Simulation summary

compound & space group & functional & result \\
\hline
YRu4Si2 & P42/mnm & r²SCAN & nearest neighbours (Ru–Si) 2.40 Å; nearest neighbours (Y–Si) 2.97 Å \\
YFeAl & Amm2 & r²SCAN & nearest neighbours (Fe–Fe) 2.50 Å; nearest neighbours (Fe–Al) 2.62 Å; nearest neighbours (Al–Al) 2.70 Å; nearest neighbours (Y–Al) 3.09 Å; nearest neighbours (Y–Fe) 3.10 Å \\
KGaSiO$_4$ & P31c & r²SCAN & nearest neighbours (Si–O) 1.61 Å; nearest neighbours (Ga–O) 1.82 Å; nearest neighbours (K–O) 2.92 Å \\
RbAl(SO$_4$)$_2$ & C2/m & r²SCAN & nearest neighbours (S–O) 1.45 Å; nearest neighbours (Al–O) 1.86 Å; nearest neighbours (Rb–O) 2.95 Å \\
Hf2NiRhCu2Al2 & P-4m2 & r²SCAN & nearest neighbours (Hf–Cu) 2.64 Å; nearest neighbours (Hf–Ni) 2.64 Å; nearest neighbours (Cu–Al) 2.66 Å; nearest neighbours (Ni–Al) 2.66 Å; nearest neighbours (Rh–Al) 2.68 Å \\
Na$_2$YPuO$_4$ & P2/m & r²SCAN & nearest neighbours (Y–O) 2.30 Å; nearest neighbours (Pu–O) 2.36 Å; nearest neighbours (Na–O) 2.51 Å \\
Ti$_2$SnTaO$_8$ & Cmmm & r2SCAN+U & nearest neighbours (Ta–O) 1.98 Å; nearest neighbours (Ti–O) 2.00 Å; nearest neighbours (Sn–O) 2.03 Å \\
Zr$_2$Pt$_2$Bi & P4/mbm & r²SCAN & nearest neighbours (Pt–Pt) 2.81 Å; nearest neighbours (Zr–Pt) 2.84 Å; nearest neighbours (Pt–Bi) 3.05 Å \\